According to PET-OMat-S (machine-learned potential), CuIn₄ in Im3̄m, No. 229 has a longitudinal sound velocity vl (polycrystalline) of 2.952 km/s, a polycrystalline transverse sound velocity of 1.313 km/s and a Debye temperature from elastic constants of 150.3 K.
According to DFT (r2SCAN), gadolinium dicarbide in C2/c, No. 15 has a longitudinal sound velocity vl (polycrystalline) of 4.804 km/s, a polycrystalline transverse sound velocity of 2.566 km/s and a Debye temperature from elastic constants of 348.9 K.
According to MACE-MPA-0 (machine-learned potential), rock-salt InAs in Fm-3m (at 1 GPa) has a longitudinal sound velocity vl (polycrystalline) of 3.986 km/s, a polycrystalline transverse sound velocity of 2.045 km/s and a Debye temperature from elastic constants of 239.7 K. Measurements on InAs (F-43m) at ambient pressure find a longitudinal speed of sound of 4.35 km/s and a transverse speed of sound of 2.35 km/s. Measurements on InAs (sphalerite, F-43m) at ambient pressure find a Debye temperature of 249 K (0 K).
According to DFT-PBEsol, MnZn₂ in P4/mmm, No. 123 (remark: not the ground state) has a longitudinal sound velocity vl (polycrystalline) of 4.571 km/s, a polycrystalline transverse sound velocity of 2.491 km/s and a Debye temperature from elastic constants of 327.7 K.
According to PET-MAD-S 1.6 (machine-learned potential), platinum ditelluride in Pa3̄, No. 205 has a longitudinal sound velocity vl (polycrystalline) of 3.145 km/s, a polycrystalline transverse sound velocity of 0.963 km/s and a Debye temperature from elastic constants of 111.9 K.
At the DFT-PBEsol level, Pt2CuAl in Cmmm shows a longitudinal sound velocity vl (polycrystalline) of 4.758 km/s, a polycrystalline transverse sound velocity of 2.393 km/s and a Debye temperature from elastic constants of 334.3 K.
At the DFT-PBEsol level, CoAgRu6 in P2/m shows a longitudinal sound velocity vl (polycrystalline) of 6.317 km/s, a polycrystalline transverse sound velocity of 3.550 km/s and a Debye temperature from elastic constants of 494.6 K.
According to DFT (LDA), BaSrAgBi in F-43m has a longitudinal sound velocity vl (polycrystalline) of 3.021 km/s, a polycrystalline transverse sound velocity of 1.685 km/s and a Debye temperature from elastic constants of 176.0 K.
At the PET-OMat-S (machine-learned potential) level, ZnIr₂Ge in Fm3̄m, No. 225 shows a longitudinal sound velocity vl (polycrystalline) of 4.288 km/s, a polycrystalline transverse sound velocity of 1.875 km/s and a Debye temperature from elastic constants of 260.1 K.
At the PET-OMat-S (machine-learned potential) level, Ti₃NbN in Pm3̄m, No. 221 (cell parameters taken from Hf₃NbN) shows a longitudinal sound velocity vl (polycrystalline) of 5.216 km/s, a polycrystalline transverse sound velocity of 2.814 km/s and a Debye temperature from elastic constants of 359.2 K.
At the SevenNet-0 (machine-learned potential) level, InAlO₃ in Pm3̄m, No. 221 shows a longitudinal sound velocity vl (polycrystalline) of 6.746 km/s, a polycrystalline transverse sound velocity of 3.344 km/s and a Debye temperature from elastic constants of 514.4 K.
According to PET-MAD-S 1.6 (machine-learned potential), calcium boride in Pm3̄m, No. 221 has a longitudinal sound velocity vl (polycrystalline) of 10.25 km/s, a polycrystalline transverse sound velocity of 6.059 km/s and a Debye temperature from elastic constants of 926.0 K. Experiment gives it a Debye temperature of 700 K (diffraction, x-ray).